reaction Ir(acac)2* → Ir(CH3C(O)CHC(CH2)O)(acac)* + H* on Si-terminated IrSi(011) (axes b < a < c), acac: acetylacetonate / optB88-vdW//rev-vdW-DF2 (remark: this method puts whole depositions too far uphill) / reaction energy relative to isolated adsorbed species, without coadsorbate interactions 0.15 eV
dissociation of SiBr* into Br* and Si* on Si-terminated C54 TiSi$_2$(111) / r²SCAN+rVV10//rev-vdW-DF2 (remark: not checked against measurements; the surface itself rearranges) / reaction energy relative to isolated adsorbed species, without coadsorbate interactions -0.11 eV
4H-SiC(0001) with 1 ML of OH (one atop each surface Si), reaction O-H* + MoCl5 → O-MoCl4* + HCl, A = 0.98 nm², P = 10 Pa / transition-state theory on rev-vdW-DF2//r²SCAN+rVV10 (remark: this method missed its lab check on sticking probabilities; a higher saddle may lie on the way; on the hexagonally stacked one of this polytype's two terraces) / Arrhenius activation energy for reaction from the adsorbed state (250 °C) 0.60 eV / log10 of the rate constant from the adsorbed state in s⁻¹ at 250 °C 4.7 / decadic logarithm of the reverse reaction rate constant, k in s⁻¹, at 250 °C 4.5 / log10 of the reactive uptake coefficient at 250 °C -9.4
amorphous In-Zn oxide (In:Zn = 1:1), Zn atom (bonded to 5 O at 1.93 to 2.24 Å), defect-free, quenched sample 3 / r2SCAN meta-GGA (remark: such values missed their lab check; a learned potential made the glass) / C_Q(⁶⁷Zn) -15.7 MHz / EFG asymmetry parameter η 0.81
the reaction Mo(NH2)Br4* → Mo(HBr)(NH)Br3* on Mo/N-terminated β-Mo2N(001) / harmonic transition-state theory on optB88-vdW//rev-vdW-DF2 (remark: the same calculation in rev-vdW-DF2 missed its lab check on barriers) / lg(k$_{fwd}$/s⁻¹) at 200 °C -3.1 / lg(k$_{fwd}$/s⁻¹) at 300 °C -0.2 / lg(k$_{fwd}$/s⁻¹) at 400 °C 1.9 / common logarithm of the rate constant of the back reaction in s⁻¹ at 300 °C 10.1
sublimation Zn2(C7H16NO)2(Et)2(s) → Zn2(C7H16NO)2(Et)2(g) (C7H16NO has SMILES CN(C)CCC(C)(C)[O-]), molecular crystal, SG P21/c, 2 f.u./primitive cell / r²SCAN-D4//rev-vdW-DF2 (remark: the same calculation in rev-vdW-DF2 missed its lab check on differences between like compounds) / electronic sublimation energy (no vibrational corrections) 113.9 kJ mol⁻¹ / latent heat of sublimation at 298 K 110.3 kJ mol⁻¹ / D4 term of the sublimation energy excluding zero-point and thermal effects 80.1 kJ mol⁻¹
melt-quenched amorphous InGaZnO$_4$ (quench rate 270 K/ps), Ga atom (with a share of the trapped electrons; neighbours O at 1.85, 1.92 and 1.96 Å; nearest metal In at 2.76 Å; 1.69 Å from the defect) at an O vacancy (charge 0; the missing O was bonded to 1 In, 1 Ga and 2 Zn; nearest metals Ga at 1.7 Å, In at 1.8 Å, Zn at 2.5 Å, Zn at 2.6 Å and Ga at 3.4 Å) / r2SCAN meta-GGA (remark: not checked against measurements; a learned potential made the glass; with the core hole its sign may differ) / initial-state Ga 1s binding energy relative to the average for gallium in the defect-free film 0.16 eV / Ga 1s binding energy shift without final-state effects, relative to the same atom in the absence of the defect -0.01 eV
the gas-phase dissociative ionization e⁻ + W(CO)(PH3) → W(PH3) + CO⁺ + 2 e⁻ / B2GP-PLYP-D3(BJ)//ωB97X-D3(BJ) (remark: not checked against measurements; a ground state's spin is unsure) / thermochemical onset at 0 K 16.05 eV
aqueous reaction of [BF$_3$-F]⁻ with OH⁻ that breaks the B–F bond, direct reaction in 1 M etchant without forming an adduct, 3 extra explicit solvent waters / PBE0-D3(BJ)/SMD//B3LYP-D4 (remark: this method missed its lab check; continuum solvation is poor at so high a charge) / ΔG‡(25 °C, largest rise from reactants or any earlier minimum) 199.0 kJ mol⁻¹ / log10 of the Eyring rate constant per bond (s⁻¹) at 25 °C and 1 M etchant -22.1
H$_2$O adsorbed on a bare amorphous HfO$_2$ slab, non-dissociative adsorption, θ = 0.84 nm⁻² / r²SCAN+rVV10 (remark: not checked against measurements; one small patch, and a learned potential made the glass; at best metastable, as a reacted form is lower in r2SCAN+rVV10) / adsorbate binding energy E$_b$ (more negative = stronger binding) -1.79 eV
ZrO2 in Pca21, interstitial Co / r²SCAN with HSE06 band edges (remark: a lower state may be missing; less sure for a partly filled d or f shell; the host's gap may be too narrow) / transition level ε(-/0) measured from the VBM 4.67 eV / transition level ε(-/0) measured down from the CBM 0.83 eV
wurtzite CoO(0001) with 5.7 bridging OH per nm² (a model of cobalt's native oxide) versus amorphous SiO2 with 4.1 OH per nm², initial uptake of tetraisopropoxohafnium with no inhibitor, precursor pressure of 10 Pa / transition-state theory on HSE06-D3(BJ)//r²SCAN+rVV10 (no better than guessing on published processes) (remark: r2SCAN+rVV10 missed its lab check on sticking probabilities; first steps on ideal surfaces, not a film's selectivity; one patch of a glass that a learned potential made; the slab has a lower form; this approach missed its lab check on selectivity; uptake on oxidised Co may be too high) / log10(rate on oxidised Co / rate on SiO$_2$) at 150 °C 0.0 / log10(rate on oxidised Co / rate on SiO$_2$) at 250 °C 0.0 / log10(rate on oxidised Co / rate on SiO$_2$) at 350 °C 0.0
α-cristobalite SiO2(101) with 4.9 single silanols per nm², In atom (in C2H6In; bonded to 2 C, and to 2 O of the surface) of the adsorbed product of the step O-H* + InMe3 → O-InMe2* + CH4, coverage 0.61 per nm² / r²SCAN+rVV10 (remark: the product may have lower forms) / In–C bond length 2.14 Å / shortest In(adsorbate)–O(surface) bond length 2.12 Å / longest adsorbate–surface In–O bond 2.41 Å / Δz above the uppermost heavy atom of the adsorbate-free surface 1.2 Å
amorphous mixed oxide of indium, gallium and zinc in the atomic proportions 1:2:1, O atom (bonded to 2 In and 2 Zn; 3.17 Å from the defect) at an O vacancy (charge 0; the missing O was bonded to 1 In, 2 Ga and 1 Zn; nearest metals Ga at 1.6 Å, In at 1.6 Å, Zn at 1.9 Å, Ga at 3.2 Å and Ga at 3.2 Å) / HSE06 on r²SCAN geometries (remark: such values missed their lab check; a learned potential made the glass; includes a lasting rearrangement of the glass) / nuclear quadrupole coupling constant C_Q of ¹⁷O -2.66 MHz
the reaction cyclo[C(CHC)CCHCHCH]* → cyclo[C(CHC)CCCHCH]* + H* on Al-terminated RuAl(100) / optB88-vdW//rev-vdW-DF2 (remark: not checked against measurements) / reaction energy relative to isolated adsorbed species, without coadsorbate interactions 0.32 eV
H-Si(100) (2×1, singly terminated dimer atoms) relative to a-SiO$_2$ at a surface OH coverage of 4.1 nm⁻², initial uptake of tricarbonyl(trimethylenemethane)ruthenium after the inhibitor acetic acid (100 Pa; a layer with a one-molecule gap in each cell wherever it stays), precursor pressure of 10 Pa / transition-state theory on r²SCAN+rVV10 (no better than guessing on published processes) (remark: this method missed its lab check on sticking probabilities; first steps on ideal surfaces, not a film's selectivity; one patch of a glass that a learned potential made; the limits are for a further step that takes 1 s or no time; the reference surface relaxed to a lower form; the slab has a lower form; this approach missed its lab check on selectivity; uptake on H-terminated Si is rough) / lower bound on log10 of the uptake rate on hydrogen-terminated silicon relative to SiO$_2$ at 250 °C -2.0 / log10 uptake rate ratio (H-terminated Si/SiO$_2$, 250 °C, upper bound) 0.3